DFT results

dihafnium silicide (Hf₂Si) (I4/mcm, no. 140), +1.5% axial strain in the [100] direction
functional: GGA-PBEsol
volume: 18.3 Å³ per atom

AmO2 (I41/amd)
functional: r²SCAN
remark: doubtful
density of states within about 0.2 eV of the Fermi level: 0.393 states/eV per atom
spin polarisation near the Fermi level: 100 %

C₂HfSiTi₃ (Cmcm, no. 63)
functional: HSE
calculated band gap: 0.00 eV

Co₄NiPd (P3m1, no. 156)
functional: SCAN+rVV10
calculated band gap: 0.00 eV